Computed values

- AuGaO2 in P4mm: WC N(E) within ~0.2 eV of E_F 0.402 states/eV per atom
- Li2AgAl in Fm-3m: PET-MAD-S 1.6 (machine-learned potential) Voigt–Reuss–Hill shear modulus 17.67 GPa, VRH Young's modulus 46.35 GPa, C11 44.18 GPa, C12 39.40 GPa, C44 48.05 GPa, Poisson's ratio (Hill) 0.311
- HfNb3Si4 in Pm: DFT (PBE) density 7.417 g/cc, average nearest-neighbor distance ⟨d_NN⟩ 2.531 Å, a-axis lattice constant 5.101 Å, b lattice parameter 3.767 Å, lattice parameter c 6.637 Å, cell angle beta (conventional cell) 90.54 °
- Na2Pt in P6_3/mmc: DFT-LDA min. optical phonon freq. at Γ (imag. as negative) -41.14 1/cm